Computed values

According to DFT-r2SCAN, YMnPt6 (space group P4/mmm, #123) has an ε′(633 nm) of 5.5 and an imaginary part of the dielectric function at 633 nm of 25. In experiments on PbO2 (plattnerite, P42/mnm), the size of the birefringence is 0.005 (at 589 nm). In experiments on PbO2 (plattnerite, rutile type, P42/mnm), the refractive index is 2.3 (at 589 nm, mean). In experiments on PbO2 (rutile type, P42/mnm), the electronic permittivity is 6.76 (from n squared). At the r2SCAN shifted to the HSE06 gap level, PbO2 (space group C2/m) shows a refractive index n (λ → ∞) of 2.45, an electronic contribution to the dielectric constant of 6.01, a refractive index at a wavelength of 589 nm of 2.54, a Δn (long-wavelength limit) of 0.057, a Δn(589 nm) of 0.359 and a direct absorption edge (α = 1 μm⁻¹) of 1.14 eV. At the DFT-HSE06 level, C18H9BBrF2N3 (space group P-1) shows a calculated bandgap energy of 2.14 eV. At the r2SCAN+rVV10 level, SrAl2As2 (space group R-3m) shows a formation energy per atom of -0.82 eV atom⁻¹. At the DFT-r2SCAN level, Sr2Au3In4Ga (space group P-4m2, #115) shows a DOS at E_F with SOC of 0.42 per eV per atom. According to r2SCAN+rVV10 shifted to the HSE06 gap, InSe2 (space group C2/m) has a refractive index n (λ → ∞) of 3.06, an electronic contribution to the dielectric constant of 9.37, a refractive index at a wavelength of 589 nm of 3.65, a Δn (long-wavelength limit) of 0.463, a Δn(589 nm) of 0.407 and a direct absorption edge (α = 1 μm⁻¹) of 1.68 eV. According to r2SCAN+rVV10, La3GeN (space group Pm-3m) has an elastic constant C11 of 162 GPa, an elastic constant C12 of 38.0 GPa and an elastic constant C44 of 35.7 GPa. At the r2SCAN+U shifted to the HSE06 gap level, PbFe3(CO3)4 (space group C2, #5) shows a refractive index n (λ → ∞) of 1.84, an electronic contribution to the dielectric constant of 3.39, a refractive index at a wavelength of 589 nm of 1.88, a Δn (long-wavelength limit) of 0.209, a Δn(589 nm) of 0.225 and an Abbe coefficient of 34. According to DFT-r2SCAN, Ca3Al (space group Pnma, #62) has a Ca–Al nearest-neighbor distance of 3.21 Å. According to DFT-r2SCAN, ordered Ba0.5Ca0.5CuZn (space group P-3m1, #164) has a spectral reflectance R(λ) at 450 nm of 66 %, a spectral reflectance R(λ) at 550 nm of 69 %, a spectral reflectance R(λ) at 633 nm of 63 % and a spectral reflectance R(λ) at 650 nm of 64 %. At the r2SCAN+U level, Fr2TlCrF6 (space group Fm-3m) shows a Curie-Weiss temperature θ_CW of -1.3 K. According to r2SCAN+rVV10, Ag3Br2Cl2 (space group P-1) has a Bader partial charge averaged over Ag sites of 0.64 e, a Bader partial charge averaged over Br sites of -0.41 e and a Bader partial charge averaged over Cl sites of -0.55 e. According to DFT-r2SCAN, Ca2MgP2 (space group Cmc21, #36) has a shear modulus of 35.2 GPa, an elastic modulus (E) of 86.4 GPa, a Poisson ratio of 0.23, a ρ of 2.35 g/cm^3, a modulus of hydrostatic compression of 51.8 GPa and a universal elastic anisotropy index of 0.37. According to DFT-r2SCAN, Y5Pa2O12 (space group C2/m, #12) has a ΔE_hull of 240 meV/atom, a cohesive energy of the solid of 7.23 eV atom⁻¹, a ρ of 6.42 g/cm^3 and a DFT+SOC formation energy of -3.689 eV atom⁻¹. At the r2SCAN+rVV10 level, ordered NpBr0.5Cl2.5 (space group Pm, #6) shows a Np–Cl nearest-neighbor distance of 2.88 Å and a Np–Br nearest-neighbor distance of 3.04 Å. According to DFT-r2SCAN, LuP5O14 (space group C2/c, #15) has a r2SCAN band gap before spin-orbit correction of 6.26 eV.